## ordered In₀.₅Al₀.₂₅Ga₀.₂₅P₀.₅As₀.₅ (space group P2)
hybrid DFT (HSE06) results
transverse elastic wave velocity in the polycrystal: 2.944 km/s
Debye temperature from elastic wave velocities: 337.1 K

## ordered BiAl₀.₇₅Ga₀.₂₅O₃ (space group P2)
SevenNet-0 (machine-learned potential) results
transverse elastic wave velocity in the polycrystal: 2.344 km/s
Debye temperature from elastic wave velocities: 323.1 K

## ordered In₀.₅Al₀.₅P₀.₂₅Sb₀.₂₅As₀.₅ (space group Cmm2)
hybrid DFT (HSE06) results
transverse elastic wave velocity in the polycrystal: 2.753 km/s
Debye temperature from elastic wave velocities: 306.8 K

## Zr-Mn-Zn-Cu compound ZrMnZn₂Cu₂ (space group Imm2)
DFT (LDA) results
transverse elastic wave velocity in the polycrystal: 2.947 km/s
Debye temperature from elastic wave velocities: 412.6 K

## Ge₅C₃ (space group I4̄2m)
GFN1-xTB (tight binding) results
transverse elastic wave velocity in the polycrystal: 3.647 km/s
Debye temperature from elastic wave velocities: 487.3 K

## FeRuP2 (space group C2)
DFT (r2SCAN) results
transverse elastic wave velocity in the polycrystal: 3.001 km/s
Debye temperature from elastic wave velocities: 432.1 K

## Mo₃MnGa₂C₂ (molybdenum manganese gallium carbide) (space group P3m1)
DFT (PBEsol) results
transverse elastic wave velocity in the polycrystal: 3.582 km/s
Debye temperature from elastic wave velocities: 512.8 K

## ordered BaMg₀.₇₅Cd₀.₂₅ (space group Im3̄m)
PET-OMat-S (machine-learned potential) results
transverse elastic wave velocity in the polycrystal: 1.682 km/s
Debye temperature from elastic wave velocities: 160.3 K

## KRbAsOF₅ (space group Imm2)
SevenNet-l3i5 (machine-learned potential) results
transverse elastic wave velocity in the polycrystal: 1.481 km/s
Debye temperature from elastic wave velocities: 187.8 K

## MgZn2HgSTe3 (space group Pm)
MACE-MPA-0 (machine-learned potential) results
transverse elastic wave velocity in the polycrystal: 1.764 km/s
Debye temperature from elastic wave velocities: 189.0 K

## Hf₂TiPt₂NiAl₃ (space group Amm2)
hybrid DFT (HSE06) results
transverse elastic wave velocity in the polycrystal: 2.857 km/s
Debye temperature from elastic wave velocities: 374.1 K

## Ag4Au4Al (space group Cm)
EAM (force field) results
transverse elastic wave velocity in the polycrystal: 1.530 km/s
Debye temperature from elastic wave velocities: 201.0 K

## La3AlGa3 (space group Imm2)
DFT (r2SCAN) results
transverse elastic wave velocity in the polycrystal: 2.379 km/s
Debye temperature from elastic wave velocities: 263.2 K

## ordered LaTa₂Si₀.₅Ge₁.₅C (space group I4mm)
PET-MAD-S 1.6 (machine-learned potential) results
transverse elastic wave velocity in the polycrystal: 2.914 km/s
Debye temperature from elastic wave velocities: 368.7 K

## V6Cr2Mo3In (space group Immm)
SevenNet-l3i5 (machine-learned potential) results
transverse elastic wave velocity in the polycrystal: 2.384 km/s
Debye temperature from elastic wave velocities: 331.0 K

## Ni-Cu compound Ni₇Cu₂ (space group P6̄2m)
DFT (PBEsol) results
transverse elastic wave velocity in the polycrystal: 2.647 km/s
Debye temperature from elastic wave velocities: 403.2 K